DFT results

α-cristobalite SiO2(101) with 4.9 single silanols per nm², C atom (in C6H15HfN2; bonded to 3 H and C; 4.1 Å above the adsorbate-free surface's top heavy atom) of the adsorbed product of the step O-Hf(NEtMe)3* → O-Hf(NEtMe)(NMeCHMe)* + HNEtMe (earlier: Hf(NEtMe)4 binds at O-H and loses NEtMe as HNEtMe), coverage 0.61 per nm² | r²SCAN on r²SCAN+rVV10 geometries (remark: the product may have lower forms) | Bader atomic charge q(C) in the electronic ground state -0.02 e | QTAIM charge of C in the presence of the core hole, including the hole's charge -1.11 e | Bader electrons gained by the adsorbate upon core-hole creation (overestimates the charge transfer) 0.10
CH3CH(CH3)OH adsorbed on the (131) surface of C54-phase TiSi2 with mixed Si/Ti termination (lattice parameters a < b < c) | rev-vdW-DF2 (remark: this method missed its lab check on binding energies) | ΔG_ads (harmonic approximation, 200 °C, 10 Pa) -0.24 eV | ΔG_ads (harmonic approximation, 300 °C, 10 Pa) 0.00 eV | ΔG_ads (harmonic approximation, 400 °C, 10 Pa) 0.24 eV
Cl-terminated Si(001)-(2×1), reaction GeH2(g) + Cl* → GeH2Cl* (insertion in a surface bond) at a surface Ge atom next to Ge, 2.36 nm² cell | transition-state theory on HSE06-D3(BJ)//r²SCAN+rVV10 (remark: not checked against measurements; a barrierless path may exist) | log10 of the rate constant in s⁻¹ from the adsorbed state at 1000 °C 12.1
Pt5CdAs (platinum cadmium arsenide) (P4/mmm), r2SCAN structure | GGA-PBEsol | resistivity–mean free path product for transport along a, constant-λ approximation 15.3 ×10⁻¹⁶ Ω m² | c-axis ρ₀λ figure of merit in the constant-mean-free-path approximation 14.3 ×10⁻¹⁶ Ω m² | ρλ (constant λ, from direction-averaged σ) 15.0 ×10⁻¹⁶ Ω m²
beta-Si3N4 (P63/m), Ge on N's site, on the N site with 3 Si neighbours at a mean 1.74 Å, net spin 0 μB at charge +3 and 1 μB at charge +2, in a metastable form at charge +2 | r²SCAN (remark: it has rearranged away from the named sites; one charge is never the lowest (negative U)) | ΔQ (+3/+2) 3.88 amu^½ Å | largest atom displacement on changing charge state, +3/+2 0.41 Å
monoclinic HfO2, Ti(Hf)-H(i) complex, charge 0, spin 1/2, about C1 symmetry, nucleus: Hf with 7 O at 2.06 to 2.25 Å, 3.32 Å from the atom with the most spin | PBEsol on HSE06 geometries | spin density integrated over the atom's Voronoi cell 0.011 electrons
bare Si(001) slab with the (2×1) reconstruction, band of the Sb-H stretch of SbH2 bonded to Si (the lower in wavenumber of 2 such; one mode per cell) at the reacting site after the step SbH3(g) → SbH2* + H* (at the two atoms of one dimer (bare Si and bare Si)), 2.4 nm² cell | rev-vdW-DF2 (remark: not checked against measurements; the product may have lower forms) | infrared intensity per cell for polarization perpendicular to the surface 2.9 km/mol
amorphous Al2O3 with 7.2 OH/nm², reaction Ru(tmm)(CO)3 → Ru(tmm)(CO)2* + CO (Ru(tmm)(CO)3 = tricarbonyl(trimethylenemethane)ruthenium), 1.11 nm² cell | rev-vdW-DF2//r²SCAN+rVV10 (remark: r2SCAN+rVV10 missed its lab check on barriers; a lower path may exist; one patch of a glass that a learned potential made; the slab has a lower form) | ΔE‡ (from the adsorbed state) 1.55 eV | ETS relative to the separated reactants 0.87 eV
gas-phase ion-pair formation e⁻ + SeMe2 → SeMe⁻ + CH3⁺ + e⁻ | ωB97M-V//ωB97X-D3(BJ) (remark: not checked against measurements) | thermodynamic threshold energy at 0 K 10.68 eV
clean molybdenum (110) surface, Mo(CO)6 adsorbed on a full inhibitor layer of trimethylamine (bound by NMe3 → C3H8N* + ½ H2; 3.3 per nm²), 1.54 nm² cell | r²SCAN+rVV10 (remark: it binds more strongly between the inhibitors) | minimum O(molecule)–H(inhibitor) distance 2.57 Å | precursor Mo height above the top non-hydrogen atom of the undisturbed layer 3.0 Å | net charge of the adsorbed molecule by Bader charge analysis -0.21 e
cyclo-CCHCHCHCHCH adsorbed on Pt(111) | rev-vdW-DF2 (remark: this method missed its lab check) | formation energy relative to CH4(g) and H2(g) 5.66 eV
aluminum–copper neutral-atom pair in isolation, lowest electronic state found, positive if the Cu end is positive | scalar-relativistic r²SCAN | dipole moment at a separation of 0.5 Å 1.49 D | dipole moment at a separation of 0.6 Å 2.11 D | dipole moment at a separation of 0.7 Å -0.53 D | dipole moment at a separation of 0.8 Å 0.49 D | dipole moment at a separation of 0.9 Å 0.95 D | dipole moment at a separation of 1 Å 0.86 D
ferroelectric LiNbO3 (R3c), Sb(Nb) center | r²SCAN (remark: this charge state isn't settled) | d_min(Sb–O), q = +4 1.89 Å | off-centre displacement of the Sb atom at charge +4 0.20 Å | d_min(Sb–O), q = +3 1.91 Å | off-centre displacement of the Sb atom at charge +3 0.15 Å | d_min(Sb–O), q = +1 1.94 Å | off-centre displacement of the Sb atom at charge +1 0.19 Å
O vacancy with added N near the interface of orthorhombic Hf0.5Zr0.5O2(100) on amorphous SiO2, 0.3 Å into the orthorhombic Hf0.5Zr0.5O2 from interface 1 | TASK (remark: one site in one model; shallow levels aren't counted; the passivant doesn't stay bonded at the defect; includes a wider rearrangement of the stack) | q_stable at EF = E_VBM of orthorhombic Hf0.5Zr0.5O2 4 e | lowest-formation-energy charge state at the CBM of orthorhombic Hf0.5Zr0.5O2 -1 e
surface obtained by adsorbing 0.9 HF per nm² on bare a-InGaZnO4, 1.16 nm² cell | HSE06//r²SCAN+rVV10 (remark: one patch of a glass that a learned potential made) | VBM of the upper half of the slab vs. vacuum -7.53 eV | lowest unoccupied state in the upper half of the slab, referenced to the vacuum level -4.43 eV
RuAl (Pm-3m), randomly placed interstitial H atoms, 2.8 per 100 lattice sites | GGA-PBEsol | typical nearest-neighbor distance d(H–H) 4.17 Å | typical interatomic distance from hydrogen to the closest aluminum atom 1.84 Å | typical interatomic distance from hydrogen to the closest ruthenium atom 1.67 Å | typical nearest-neighbor distance d(Al–Al) 2.96 Å | typical interatomic distance from aluminum to the closest ruthenium atom 2.57 Å | typical nearest-neighbor distance d(Ru–Ru) 2.97 Å
3C-SiC (F-43m), Cr on Si's site, charge +2, no free-carrier scattering, 1e20 defects/cm³, 300 K, relaxation-time approximation | r²SCAN + T-matrix and Boltzmann transport (remark: this method missed its lab check on dopants that give free carriers; the defect's scattering is probably a little low; may not be converged in the phonon mesh) | phonon frequency at 50% cumulative lattice thermal conductivity 3.1 THz | cutoff phonon mean free path for 50% accumulation of κ_lat 1000 nm
W vacancy in a stack of orthorhombic Hf0.5Zr0.5O2 between W(001) electrodes, in the electrode's outer plane at interface 1, at a site bonded to 2 Hf + 8 W, 7.5×10¹³ per cm² | GGA-PBEsol (remark: one site in one model; the defect moves or rebonds away from this site; the oxide holds a little charge at the Fermi level; only its sign was checked against measurements) | shift of the metal/oxide barrier for electrons (positive toward higher effective work function) 0.25 eV
SiCl4 on GaN(0001) with 0.75 F per top Ga atom, coverage 0.95 per nm², intact | HSE06-D3//r²SCAN+rVV10 (remark: not checked against measurements; partly dissociated, with a bond stretched by over 18%; the slab has an unscreened polarization field; at best metastable, as a reacted form is lower in r2SCAN+rVV10; a bond of the surface opens) | adsorption energy, defined as E(adsorbate/surface) − E(surface) − E(free adsorbate) -1.40 eV
amorphous phase of In-Ga-Zn-O with 2:1:1 cation stoichiometry, In atom (with a share of the trapped electrons; neighbours O at 2.09, 2.17, 2.18, 2.21 and 2.42 Å; nearest metal Ga at 2.80 Å; 2.01 Å from the defect) at an O vacancy (charge 0; the missing O was bonded to 2 In, 1 Ga and 1 Zn; nearest metals Ga at 1.7 Å, In at 2.0 Å, In at 2.2 Å, Zn at 2.2 Å and Zn at 3.1 Å) | HSE06 on r²SCAN geometries (remark: such values missed their lab check, which had only other elements; a learned potential made the glass; it may ionize in a larger cell) | C_Q (e²qQ/h) of ¹¹⁵In 136 MHz | EFG tensor asymmetry 0.66
wurtzite AlN (P63mc), C on N's site next to interstitial H, charge +1, spin 1/2, about Cs symmetry, nucleus: Al with 3 N at 1.87 to 1.88 Å and 1 C at 2.00 Å, 2.0 Å from the atom with the most spin | PBEsol on HSE06 geometries | aluminum-27 nuclear quadrupole coupling eQV_zz/h 6.48 MHz | spin density integrated over the atom's Voronoi cell 0.000 electrons
CN on the Al/Ni-terminated (110) surface of NiAl at an initial O coverage of 10.7 atoms nm⁻², 0.94 nm² cell | RPBE//rev-vdW-DF2 (remark: the same calculation in rev-vdW-DF2 missed its lab check on clean surfaces; the surface itself rearranges) | energy of formation from CH4(g), NH3(g) and H2(g) 3.22 eV | change in adsorption energy relative to the clean surface (positive = weaker binding) 0.25 eV
SiCl4 adsorption on clean P4_2/mnm GeO2(110), coverage 0.93 per nm², reacted: split into SiCl3 (on O) and Cl (on Ge), 1 Si-Cl bond opened | RPBE-D3//r²SCAN+rVV10 (remark: not checked against measurements; depends on the slab's thickness; other products may be lower) | adsorption energy with surface reaction, referenced to the gas-phase molecule (exothermic negative) -1.43 eV
dissociation of adsorbed SiH(CH3)2 into adsorbed Si(CH3)2 and H on Ru(0001) | harmonic transition-state theory on r²SCAN+rVV10//rev-vdW-DF2 (remark: the same calculation in rev-vdW-DF2 missed its lab check on barriers) | common logarithm of the rate constant of the back reaction in s⁻¹ per site, at 300 °C and unit coverages 12.4
Ir4Si5 (P21/m), r2SCAN structure, axes b < a < c | r²SCAN+SOC + Boltzmann transport with a constant relaxation time (remark: the same calculation in r2SCAN missed its lab check on Hall coefficients for a constant mean free path; so anisotropic that a polycrystal's value can lie far from the mean) | low-field ordinary Hall constant at 295 K, averaged over field directions (positive if hole-like) -6.20 ×10⁻¹⁰ m³/C
the bcc Mo(110) / 4 atomic planes of rock-salt TaC(001) / bcc Mo(110) junction, listed from the bottom up, matched at 7:5:7 surface cells, strained by up to 0.8%, each crystal's close-packed rows turned from the last one's by 9° then 9° | r²SCAN (remark: this method missed its lab check; an idealized interface) | Wad between the TaC and the upper Mo 3.31 J m⁻²
strontium–lead neutral-atom pair in isolation, lowest electronic state found | scalar-relativistic r²SCAN | ΔE from the lowest to the next-lowest electronic configuration found at R = 0.35 Å 0.09 eV | ΔE from the lowest to the next-lowest electronic configuration found at R = 0.5 Å 0.48 eV | ΔE from the lowest to the next-lowest electronic configuration found at R = 0.6 Å 0.72 eV | ΔE from the lowest to the next-lowest electronic configuration found at R = 0.7 Å 0.23 eV | ΔE from the lowest to the next-lowest electronic configuration found at R = 0.8 Å 0.87 eV | ΔE from the lowest to the next-lowest electronic configuration found at R = 1.4 Å 0.97 eV
reaction Ni(dmap)2(g) + 2 SiH3Cl(g) → NiSi2(s) + CH3N(CH3)CH2C(CH3)O(g) + CH3CHCH2(g) + CH3NCH2(g) + 2 H2(g) + 2 HCl(g) + H2O(g), dmap: 1-dimethylamino-2-propoxide | RPBE//rev-vdW-DF2 (remark: this method missed its lab check, putting depositions too far uphill) | ΔEel for the reaction 0.56 eV | ΔG at 200 °C with each gas at 1 bar -3.66 eV | ΔG at 300 °C with each gas at 1 bar -4.45 eV | ΔG at 400 °C with each gas at 1 bar -5.25 eV
pseudomorphic Ta on Mo(110), 3 monolayers | r²SCAN+rVV10 | vacuum level relative to the Fermi level 5.15 eV | closest film–substrate contact to Mo, first film layer 2.79 Å | Bader partial charge per atom in the first layer 0.16 e | absolute value of the Hirshfeld-projected spin moment per atom, top layer 0.00 Bohr magnetons | first moment of the top layer's d-projected DOS relative to EF 1.29 eV
molybdenum–lanthanum neutral-atom pair in isolation, lowest electronic state found, relative to the separate atoms | scalar-relativistic ωB97M-V (remark: not checked against measurements) | interatomic potential at 1.4 Å 39.38 eV | interatomic potential at 1.5 Å 23.00 eV | interatomic potential at 1.6 Å 12.54 eV | interatomic potential at 1.8 Å 1.988 eV | interatomic potential at 2 Å -1.612 eV | interatomic potential at 2.2 Å -2.363 eV
GaP (gallium phosphide), W(Ga) center, net spin 1 μB at charge 0 and 0 μB at charge -1 | HSE | acceptor ionization energy (-/0) 1.54 eV | transition level ε(-/0) measured down from the CBM 0.72 eV
tBuCOOH adsorbed on TiN(111), with a full layer of O in the places of the next N, and H on one O in three, coverage 1.08 per nm², intact | rev-vdW-DF2 (remark: not checked against measurements; an idealized termination) | adsorption energy, defined as E(adsorbate/surface) − E(surface) − E(free adsorbate) -1.03 eV